First-principles data

Compound	Theory	Result
Al Σ5(310) GB + B + Mg	VASP (PBEsol)	γ_GB 0.068 J m-2; interfacial work of separation 1.85 J m-2; grain boundary segregation energy -0.397 eV per solute
Al Σ5(210) GB + Ca + Zn	our DFT code (PBE)	γ_GB -0.203 J m-2; interfacial work of separation 1.53 J m-2; grain boundary segregation energy -0.822 eV per solute
Cu Σ5(310) GB + B + Ti	our DFT code (PBE)	γ_GB -0.924 J m-2; interfacial work of separation 3.25 J m-2; grain boundary excess volume per unit area 1.12 Å
Al Σ5(310) with Ni and Y	GGA-PBE	γ_GB -0.895 J m-2; interfacial work of separation 2.06 J m-2; grain boundary segregation energy -1.09 eV per solute; weakest-bound solute segregation energy -0.771 eV
Σ3(112) grain boundary in niobium with two segregated carbon atoms	VASP (PBEsol)	γ_GB -0.247 J m-2; grain boundary segregation energy -0.412 eV per solute; embrittling potency -0.530 eV per solute
Σ7(21-30) GB in Ru with two segregated B solutes	VASP (PBEsol)	γ_GB -0.609 J m-2; embrittling potency -0.194 eV per solute; grain boundary excess volume per unit area 0.434 Å
(B, Y)-codoped Σ5(100) twist GB of Cu	GGA-PBE	γ_GB -0.681 J m-2; grain boundary segregation energy -1.45 eV per solute; weakest-bound solute segregation energy -1.27 eV; grain boundary excess volume per unit area 1.14 Å
Σ7(21-30) titanium bicrystal with Cu solute at the interface	our DFT code (PBE)	γ_GB 0.415 J m-2; grain boundary segregation energy -0.489 eV per solute; weakest-bound solute segregation energy -0.489 eV; grain boundary excess volume per unit area 0.373 Å